{"compound": "AgBiO2", "space_group": "P21/m", "system": "at 300 kelvin", "method": "r2SCAN+rVV10", "median vg of heat-carrying phonons along the direction of lowest κ [km s⁻¹]": 0.94, "median τ of heat-carrying phonons along the direction of lowest κ [ps]": 18}
{"compound": "As4BeCdSn2", "space_group": "I-4", "method": "r2SCAN+rVV10 and r2SCAN", "stiffness coefficient c11 [GPa]": 92.6, "stiffness coefficient c12 [GPa]": 48.7, "stiffness coefficient c13 [GPa]": 48.4, "stiffness coefficient c33 [GPa]": 97.8, "stiffness coefficient c44 [GPa]": 44.1, "stiffness coefficient c66 [GPa]": 44.7}
{"compound": "GaP3Sr3", "space_group": "Cmce", "method": "r2SCAN+SOC", "remark": "The undoped crystal's own electrons and holes change the coefficient by 10 μV/K or more up to 10¹⁸ per cm³ at 900 K, and the second set's often at heavier doping and lower temperature too. Those values hang on the gap, and on giving electrons and holes the same relaxation time. r2SCAN usually makes a gap too narrow. HSE06 gives these bands a gap of 1.37 eV", "intrinsic S at 600 K [μV K⁻¹]": -268, "intrinsic S at 900 K [μV K⁻¹]": -258}
{"compound": "CdPSbSn", "space_group": "I212121", "system": "holes", "method": "r2SCAN+SOC", "remark": "The undoped crystal's own electrons and holes change the coefficient by 10 μV/K or more up to 10¹⁸ per cm³ at 300 K, up to 10¹⁹ at 600 K and up to 10²⁰ at 900 K, and the second set's often at heavier doping and lower temperature too. Those values, of which some even have their sign reversed, hang on the gap, and on giving electrons and holes the same relaxation time. r2SCAN usually makes a gap too narrow. HSE06 gives these bands a gap of 0.28 eV", "maximum PF/τ at 300 K with a Seebeck coefficient of at least 100 μV/K in magnitude [×10¹⁰ W/(m K² s)]": 4.5, "maximum PF/τ at 600 K with a Seebeck coefficient of at least 100 μV/K in magnitude [×10¹⁰ W/(m K² s)]": 19}